formula & symmetry & functional & computed band gap E$_g$ [eV] & measured \\
\hline
cinnabar (HgS) & P3221 & HSE06 hybrid DFT & 2.35 & band gap 2.0 eV (hexagonal, 300 K) \\
CsNb$_2$Cl$_7$ & Fdd2, No. 43 & HSE06 hybrid DFT & 1.75 & - \\